Calculations on BaMnSi (P4/nmm) with rVV10 yield a lowest optical phonon at the zone centre (negative if imaginary) of 59.86 cm⁻¹.
Calculations on As4HgIn4S (R3m) (in the HgIn4P4S lattice) with GGA-PBEsol (remark: without LO-TO splitting) yield a highest zone-center phonon frequency of 335 cm⁻¹.
With GGA-PBEsol, we obtain for B2InMn2 (Cmmm) a volume of 10.2 Å³ per atom.
With r²SCAN, we obtain for AuK5O2S (P4/mmm) a volume of 27.5 Å³ per atom.